| Crystal | Symmetry | Case | Functional | Remark | Surface energy per unit area [J/m2] | expt. |
|---|---|---|---|---|---|---|
| alpha-dicobalt silicide | - | (010) surface plane, 7.4 Å thin film | PBE | - | 2.32 | - |
| NiCo2Si6 | P-3m1 | (11-20) surface, 3.8 Å film | SevenNet-l3i5 (machine-learned potential) | - | 1.58 | - |
| rhombohedral NaAlSSe | R3m | (11-20) surface plane, 5.4 Å thin film | LDA | - | 0.68 | - |
| Ga3AlAs4 | P3m1 | (11-20) surface, 10.0 Å film | rev-vdW-DF2 | doubtful: it includes the strain energy of another functional's geometry | 0.70 | - |
| Ba-122 (Ba122) | - | (100) surface plane, 11.7 Å thin film | r2SCAN+rVV10 | doubtful | 1.61 | - |
| CsCl-type LaHg | Pm-3m | (110) surface, 13.8 Å film | PBE | - | 0.67 | - |
| orthorhombic titanium monoboride | Pnma | (001) surface plane, 9.0 Å thin film | LDA | - | 3.56 | - |
| trigonal CaCd2As2 | P-3m1 | (11-20) surface plane, 6.7 Å thin film | PBE+D3 | doubtful: it includes the strain energy of another functional's geometry | 0.88 | - |
| α-vanadium pentoxide | Pmmn | (010) surface plane, 17.5 Å thin film | SevenNet-0+D3(BJ) (machine-learned potential) | - | 0.74 | - |
| trigonal tin dioxide | P3_221 | (0001) surface plane, 6.3 Å thin film | PBE | doubtful: it includes the strain energy of another functional's geometry | 1.00 | - |
| monoclinic Sr2LaTaAs4 | C2/m | (100) surface plane, 7.1 Å thin film | PBE | - | 1.08 | - |
| tetragonal TiVFe2 | P4/mmm | (110) surface plane, 8.1 Å thin film | PBEsol | doubtful | 2.56 | - |
| nickeline (NiAs) | P63/mmc | (10-10) surface, 12.6 Å film | PBE | - | 0.78 | - |
| alpha-quartz silica | P3_221 | (0001) surface plane, 7.3 Å thin film | PBEsol+D3(BJ) | doubtful: it includes the strain energy of another functional's geometry | 2.43 | SiO2 (quartz, P3121): mean surface energy 0.78 J/m² (powder) |
| L12 TiZn3 | - | (111) surface plane, 8.9 Å thin film | revPBE | - | 1.52 | - |
| wolframite-type magnesium tungstate | P2/c | (010) surface plane, 17.3 Å thin film | MACE-MPA-0 (machine-learned potential) | - | 0.62 | - |